formula & space group & case & theory & result & observed \\
\hline
cubic Li2PdGa intermetallic & F-43m, cubic & (110) slab, 12.8 Å slab & r²SCAN & work function φ 3.8 eV & - \\
VO2(R) & - & (001) slab, 5.6 Å slab & AM05 & work function φ 4.6 eV & VO2 (P21/c): work function 4.81 eV \\
trigonal platinum telluride PtTe2(10-10) surface & P-3m1, trigonal & 7.0 Å slab & PET-MAD-S 1.6 (machine-learned potential) & surface energy γ 0.5 J m-2 & - \\
rhombohedral Bi & R-3m & (11-20) surface, 11.4 Å film & PBE & surface energy γ 0.4 J m-2 & Bi (phase not stated): mean surface energy 0.55 J/m² (523 K, approximate value) \\